DFT results

## beta-gallium(II) sulfide in P6_3/mmc, no. 194
DFT-PBE results
remark: of the electrons alone, at long wavelengths
refractive index: 2.30
birefringence: 0.614
experimental value: refractive index = 2.715 (at 633 nm)

## rock-salt sodium iodide
DFT-PBEsol results
remark: of the electrons alone, at long wavelengths
refractive index: 1.86
birefringence: 0.000
experimental value: refractive index = 1.73 (long-wavelength limit, n infinity)

## trirutile-type nickel tantalate
PBE+U results
remark: of the electrons alone, at long wavelengths
refractive index: 2.35
birefringence: 0.111

## chalcopyrite CdGeAs2 in I-42d, on the r2SCAN+rVV10 structure
r2SCAN+rVV10 with independent particles and G0W0's gap results
remark: at long wavelengths
refractive index: 3.70
birefringence: 0.128
experimental value: refractive index = 3.6 (chalcopyrite, mid-infrared), size of the birefringence = 0.096 (single crystal, positive (ne > no))

## eulytite (bismuth orthosilicate)
DFT-PBE results
remark: of the electrons alone, at long wavelengths
refractive index: 2.05
birefringence: 0.000
experimental value: refractive index = 2.05 (eulytine, at 589 nm)

## cubic silver molybdate
revPBE+D3 results
remark: D3 may have made this false; of the electrons alone, at long wavelengths
refractive index: 2.27
birefringence: 0.000

## Li3BO3 in P21/c
DFT (LDA) results
remark: of the electrons alone, at long wavelengths
refractive index: 1.65
birefringence: 0.0754

## wulfenite (lead molybdate), using r2SCAN+D4 cell and atomic positions
DFT-r2SCAN results
remark: of the electrons alone, at long wavelengths
refractive index: 2.21
birefringence: 0.0846
experimental value: refractive index = 2.38 (at 633 nm, higher of two principal indices), size of the birefringence = 0.121 (wulfenite, at 589 nm, uniaxial negative)